Computed values

crystal, symmetry, functional, absorption of a small sphere in water (400 to 700 nm) [μm²/μm³], absorption of a small sphere in water (700 to 1350 nm) [μm²/μm³]
SrNi5P2, Immm, r²SCAN, 24, 6.9
rock-salt ytterbium telluride, -, r2SCAN+rVV10, 6.1, 7.8
La2Pt3AuSn4, P-4m2, r²SCAN, 20, 7.2
La6GeSe5, C2/m, r2SCAN+rVV10, 18, 22
cubic MgNiPdY, "F-43m, No. 216", r²SCAN, 37, 5.0
cubic erbium trihydride (ErH3), "Fm-3m, No. 225", r²SCAN, 13, 3.8
monoclinic Ga2Sr3Zn4, "C2/m, No. 12", r²SCAN, 37, 5.0
cubic AgAuCu2, "Fm-3m, No. 225", r²SCAN, 32, 0.95
tetragonal IrMg4, "I4/m, No. 87", r²SCAN, 16, 5.8
CaZnGa2Al, I-4m2, r²SCAN, 9.9, 6.4
hexagonal BiC2SZr4, "P-6m2, No. 187", r²SCAN, 20, 5.0
monoclinic AuSi4Ti4, "C2/m, No. 12", r²SCAN, 15, 5.2
orthorhombic Al3SiY2, "Pmm2, No. 25", r²SCAN, 14, 4.5
beta-yttrium trialuminide, "R-3m, No. 166", r²SCAN, 10, 4.1
orthorhombic CaGe2Li, "Pnma, No. 62", r²SCAN, 11, 7.5
tetragonal Au2Y3, "P4/mbm, No. 127", r²SCAN, 34, 4.2